DFT results

Experiment gives AlMn2V (Fm-3m) an ordered moment of 1.5 μB (L21, for Mn, 298 K, neutron powder diffraction) and a saturation moment per atom of 0.455 μB (L2_1). We ran r²SCAN on AlMn2V [Fm-3m] and found that its largest atomic magnetic moment is 3.29 Bohr magnetons, its saturation magnetization is 0.88 T and its Fermi-level spin polarization magnitude is 12 %. When Fe4Sb4ScTi3 [P-43m] is calculated with r²SCAN, the largest atomic magnetic moment is 2.13 Bohr magnetons, the saturation magnetization is 0.25 T and the Fermi-level spin polarization magnitude is 79 %. We ran r²SCAN on LaAl12O19 [P63/mmc] and found that its largest atomic magnetic moment is 0.32 Bohr magnetons, its saturation magnetization is 0.02 T, its Fermi-level spin polarization magnitude is 80 % and its energy advantage of parallel spin alignment over the best alternative arrangement is 10 meV per magnetic atom. We ran r²SCAN on Cr3O4Zn [Cm] and found that its largest atomic magnetic moment is 2.71 Bohr magnetons, its saturation magnetization is 0.00 T, its Fermi-level spin polarization magnitude is 0.00 % and its energy advantage of parallel spin alignment over the best alternative arrangement is -150 meV per magnetic atom. When TlCuTiTe3 [Cmcm] is calculated with r²SCAN (remark: the magnetic order is undecided), the largest atomic magnetic moment is 0.21 Bohr magnetons, the saturation magnetization is 0.00 T, the Fermi-level spin polarization magnitude is 0.00 % and the energy advantage of parallel spin alignment over the best alternative arrangement is -3 meV per magnetic atom. We ran r²SCAN on N3NiTa2 [P63/mcm] (remark: the magnetic order is undecided) and found that its largest atomic magnetic moment is 1.49 Bohr magnetons, its saturation magnetization is 0.37 T, its Fermi-level spin polarization magnitude is 47 % and its energy advantage of parallel spin alignment over the best alternative arrangement is 4 meV per magnetic atom.